Computed values

Formula	System	Functional	Remark	Result
the 180° domain wall on (010) in polar orthorhombic (Pca21) Hf0.5Zr0.5O2	with the tetragonal pattern reversed and the polar layers in register, which is locally Pbca, cations ordered in planes that alternate along c, at +2% biaxial strain across the polar axis	r²SCAN+rVV10	-	average length of the bonds formed by Hf within a ferroelectric domain 2.164 angstrom; average length of the bonds formed by Zr within a ferroelectric domain 2.180 angstrom; lav(Hf), domain wall 2.161 angstrom; lav(Zr), domain wall 2.176 angstrom; mean Hf bond length at the transition state for domain-wall motion 2.153 angstrom; mean Zr bond length at the transition state for domain-wall motion 2.168 angstrom
the 180° domain wall on (010) in polar orthorhombic (Pca21) HfO2	with the tetragonal pattern reversed and the polar layers in register, which is locally Pbca, strained across the polar axis by 0% along a and +1.5% along b	r²SCAN+rVV10	-	average length of the bonds formed by Hf within a ferroelectric domain 2.150 angstrom; lav(Hf), domain wall 2.148 angstrom; mean Hf bond length at the transition state for domain-wall motion 2.177 angstrom
a (100) superlattice of rutile TiO2 and HfO2	1 and 1 cation planes in turn, stress-free, space group Cmm2	r²SCAN+rVV10	not checked against measurements	mean distance between hafnium and its coordinating neighbours 2.071 angstrom; smallest nearest-neighbor distance around Hf 2.059 angstrom; Hf effective coordination number 6; maximum deviation of hafnium from its ideal crystallographic position 0.01 angstrom; mean distance between titanium and its coordinating neighbours 1.934 angstrom; smallest nearest-neighbor distance around Ti 1.853 angstrom